First-principles data

With DFT-r2SCAN, we obtain for Fe3Co3Ir2 (Amm2) a net magnetic moment μ of 2.07 μB per atom.
With DFT-r2SCAN, we obtain for PbTi₈HfSi₂C₆ (No. 164) (plane: (0 0 1), along: 1 0 0) a peak shear stress of the perfect crystal on (001) along the a axis of 2.0 GPa and a shear strain at maximum shear stress of 2 %.